crystal; case; functional; remark; infrared band strength per cell for out-of-plane polarisation [km/mol]
silylated α-cristobalite SiO2(101) (OSiMe3 coverage 2.4 nm⁻², OH coverage 2.4 nm⁻²); band of the umbrella of CH3 bonded to Si (5 modes per cell) at the reacting site after the step O-H* + SiMe3(NMe2) → O-SiMe3* + HNMe2, lateral cell size 1.6 nm²; r2SCAN+rVV10; "not checked against measurements; one of several forms of this termination; the product may have lower forms"; 22